First-principles data

When copper disulfide (Pnnm) is calculated with RPBE + Boltzmann transport (remark: the same calculation in r2SCAN missed its lab check), the phonon-limited electron mean free path at 295 K along the a axis, calculated as ρλ divided by the phonon-limited resistivity is 4.34 nm, the electron mean free path in the b direction at 295 K, as the ρλ product over the electron-phonon resistivity is 4.46 nm, the electron mean free path λ along c at 295 K, from the ρλ product and the phonon-limited resistivity is 4.36 nm, the current-weighted average electronic mean free path in the a direction at 295 K is 4.59 nm, the current-weighted average electronic mean free path in the b direction at 295 K is 4.68 nm and the λe along c (current-weighted, T = 295 K) is 4.72 nm.